Calculated properties

formula & symmetry & system & functional & remark & result \\
\hline
BaCoO$_{2}$ & P3$_{1}$21 & - & r2SCAN+U & - & square root of the per-axis mean-square displacement (MSD) of Ba at 298 K 0.100 Å; square root of the per-axis mean-square displacement (MSD) of Co at 298 K 0.088 Å; square root of the per-axis mean-square displacement (MSD) of O at 298 K 0.113 Å \\
MgZn3S4 & Pm & - & r2SCAN & - & frequency of the strongest IR mode 263 cm^-1; absolute infrared intensity of the most intense band 417 km/mol; total infrared intensity 2402 km/mol; maximum polar-mode LO frequency ω$_{LO}$ 400 cm^-1 \\
Ti$_{2}$SnC MAX phase & - & - & PBEsol + spin-orbit coupling & - & free-carrier plasma frequency 4.5 eV; Fermi velocity v$_{F}$ (rms) 0.51 ×10⁶ m/s; electronic density of states N(E$_{F}$) for both spin directions 0.43 per eV per atom; dimensionless electron–phonon coupling (EPC) strength λ 0.24; transport e-ph coupling strength (λ$_{tr}$) 0.27; phonon energy at which the cumulative transport electron-phonon coupling reaches half its total 30 meV \\
γ-In$_{2}$Se$_{3}$ & - & - & r2SCAN+rVV10 & - & P$_{sp}$ 20.4 μC/cm²; upper limit of the energy barrier to polarisation reversal 10.7 meV per atom; upper bound on the polar well depth 10.7 meV per atom; upper limit of the intrinsic coercive field 4.6 MV/cm; nonpolar reference energy per atom above the polar state 10.7 meV per atom \\
Ba3Sr2CaTe6 & C2/m & at 600 K & r2SCAN+rVV10 & - & phonon frequency below which 50% of the heat is carried 42 cm^-1; phonon frequency below which 90% of the heat is carried 82 cm^-1 \\
BaYAuTe$_{2}$Se & Cmcm & - & HSE06 + spin-orbit coupling & - & undoped Seebeck coefficient at 600 K in the density-of-states scattering model 514 μV K⁻¹; undoped Seebeck coefficient at 900 K in the density-of-states scattering model 277 μV K⁻¹ \\
AgInP2Se6 & P-31c & - & HSE06 + spin-orbit coupling & - & σ$_{aa}$/τ at zero doping and T = 900 K 0.0017 ×10¹⁸ per Ω m s; undoped conductivity σ along lattice vector c divided by scattering time τ at 900 K 0.0011 ×10¹⁸ per Ω m s \\
ZnInAsSe & R3m & - & HSE06 + spin-orbit coupling & - & intrinsic S at 600 K -473 μV K⁻¹; intrinsic S at 900 K -337 μV K⁻¹ \\
CaMg$_{2}$Au & Cmcm & - & r2SCAN & - & dimensionless electron–phonon coupling (EPC) strength λ 0.25; percentage of the electron-phonon coupling constant λ from the three lowest branches 24 %; superconducting critical temperature T$_{c}$ 0.00 K; superconducting critical temperature T$_{c}$ (anisotropic calculation) 0.00 K; phonon-enhanced Sommerfeld coefficient 5.4 mJ/(K² mol of formula units); electronic density of states N(E$_{F}$) for both spin directions 0.46 per eV per atom \\
Li$_{2}$GeO$_{3}$ & Cmc2$_{1}$ & holes & r2SCAN + spin-orbit coupling & - & Seebeck coefficient at 300 K and a carrier concentration of 1e+18 cm⁻³ 764 μV K⁻¹; Seebeck coefficient at 300 K and a carrier concentration of 1e+19 cm⁻³ 566 μV K⁻¹; Seebeck coefficient at 300 K and a carrier concentration of 1e+20 cm⁻³ 369 μV K⁻¹; Seebeck coefficient at 300 K and a carrier concentration of 1e+21 cm⁻³ 189 μV K⁻¹ \\
BaAg$_{2}$ZnF$_{8}$ & P$\bar{1}$ & - & HSE06 & - & high-frequency dielectric constant 2.71; index of refraction 1.65; birefringence 0.231; optical reflectivity at photon energies below E$_{g}$ 0.060; α$_{el}$ 15.8 Å³ per formula unit \\
KCeF4 & Pnma & - & r2SCAN+U and HSE06 & - & maximum polar-mode LO frequency ω$_{LO}$ 425 cm^-1 \\
Ca$_{3}$SiO$_{4}$Br$_{2}$ & P$\bar{1}$ & n-type conduction & HSE06 + spin-orbit coupling & - & maximum PF/τ at 300 K 2.5 ×10¹⁰ W/(m K² s); maximum PF/τ at 600 K 7.2 ×10¹⁰ W/(m K² s); maximum PF/τ at 900 K 14 ×10¹⁰ W/(m K² s) \\
CaFe$_{3}$O(PO$_{4}$)$_{3}$ & P2$_{1}$/m & - & r2SCAN+U & - & mean vibrational wavenumber of the Ca sublattice 191 cm^-1; mean vibrational wavenumber of the Fe sublattice 253 cm^-1; mean vibrational wavenumber of the P sublattice 643 cm^-1; mean vibrational wavenumber of the O sublattice 504 cm^-1 \\
Hf$_{5}$Ge$_{3}$ & P6$_{3}$/mcm & - & r2SCAN & - & ħω_max 32 meV \\
BaZnB2O5 & C2 & - & r2SCAN & signs depend on the cell's orientation & Pockels coefficient r$_{43}$ -0.70 pm/V; Pockels coefficient r$_{32}$ -0.49 pm/V \\
Bi$_{2}$Se$_{3}$ & C2/m & n-type conduction & r2SCAN + spin-orbit coupling & The undoped crystal's own electrons and holes change the coefficient by 10 μV/K or more up to 10¹⁸ per cm³ at 600 K and up to 10¹⁹ at 900 K, and the second set's often at heavier doping and lower temperature too. Those values hang on the gap, and on giving electrons and holes the same relaxation time. r2SCAN usually makes a gap too narrow. HSE06 gives these bands a gap of 0.57 eV & Seebeck coefficient at 600 K and a carrier concentration of 1e+18 cm⁻³ -259 μV K⁻¹; Seebeck coefficient at 600 K and a carrier concentration of 1e+19 cm⁻³ -268 μV K⁻¹; Seebeck coefficient at 600 K and a carrier concentration of 1e+20 cm⁻³ -117 μV K⁻¹; Seebeck coefficient at 600 K and a carrier concentration of 1e+21 cm⁻³ -16 μV K⁻¹ \\
SrGa2Se2S2 & Cccm & at 300 K & r2SCAN+rVV10 & - & median speed of heat-carrying phonons along the lowest-κ direction 1.6 km s⁻¹; median lifetime of heat-carrying phonons along the direction of lowest thermal conductivity 18 ps \\
Al$_{4}$SiO$_{8}$ & C2/m & evaluated at temperature T = 600 K & r2SCAN & - & phonon frequency below which 50% of the heat is carried for a grain size of 100 nm 189 cm^-1; phonon frequency below which 90% of the heat is carried for a grain size of 100 nm 436 cm^-1 \\
AgAuF$_{4}$ & Fddd & - & r2SCAN & - & static dielectric constant κ 6 \\
BaTb2O4 & Pnma & - & r2SCAN & - & specific heat c$_{v}$ at 298 K 0.288 kJ/(kg K) \\
SrAuAl & P2$_{1}$3 & - & r2SCAN & - & dimensionless electron–phonon coupling (EPC) strength λ 0.18; percentage of the electron-phonon coupling constant λ from the three lowest branches 21 %; superconducting critical temperature T$_{c}$ 0.00 K; superconducting critical temperature T$_{c}$ (anisotropic calculation) 0.00 K; phonon-enhanced Sommerfeld coefficient 1.8 mJ/(K² mol of formula units); electronic density of states N(E$_{F}$) for both spin directions 0.22 per eV per atom \\
CaS$_{2}$O$_{7}$ & P$\bar{1}$ & - & r2SCAN & - & specific heat c$_{v}$ at 298 K 0.737 kJ/(kg K) \\
K$_{2}$PbO$_{3}$ & Cmc2$_{1}$ & - & r2SCAN & - & maximum polar-mode LO frequency ω$_{LO}$ 617 cm^-1 \\